Li4PCl (R-3m), -3% biaxial strain parallel to (0001); PBEsol (remark: without LO-TO splitting); highest zone-center phonon frequency: 519 cm-1